compound & case & theory & remark & result \\
\hline
adsorbate-free Mo(110) & surface Mo atom (bonded to 10 Mo, and to Si of the adsorbate; 0.1 Å above the adsorbate-free surface's top heavy atom) beside intact adsorbed SiH3, adsorbate coverage of 0.89 per nm² & PBEsol ΔSCF on r2SCAN+rVV10 geometries & its lab check passed, but had no case like this; at best metastable, as a reacted form is lower & Mo 3d5/2 BE (vs. E_F, one-point calibration to experiment) 227.65 eV; Mo 3d5/2 core-level shift with respect to the substrate line -0.25 eV \\
H-terminated Ge(100)-(2×1) (one H per dimer atom) & Mo atom (in Cl2MoO2; bonded to 2 O and 2 Cl, and to Ge of the surface) of reacted MoO2Cl2 (inserted into a surface Ge-Ge bond), adsorbate coverage of 0.78 per nm² & HSE06 ΔSCF on r2SCAN+rVV10 geometries & its lab check passed, but had no case like this; its calibration, in a metal, may not carry over; other products may be lower; less sure, as electrons probably drifted into a level that the hole pulls down; less sure for a transition metal in a compound & Mo 3d5/2 core-level binding energy (CLBE, from the surface's pre-adsorption vacuum level, aligned to one measured peak) 236.13 eV \\
OH-terminated m-HfO2(001) (7.6 bridging OH nm⁻²) & Mo atom (bonded to 6 F, and to O of the surface) of intact adsorbed MoF6, adsorbate coverage of 0.95 per nm² & HSE06 ΔSCF on r2SCAN+rVV10 geometries & its lab check passed, but had no case like this; its calibration, in a metal, may not carry over; at best metastable, as a reacted form is lower; less sure, as electrons probably drifted into a level that the hole pulls down; functionals disagree widely; less sure for a transition metal in a compound & Mo 3d5/2 core-level binding energy (CLBE, from the surface's pre-adsorption vacuum level, aligned to one measured peak) 241.00 eV \\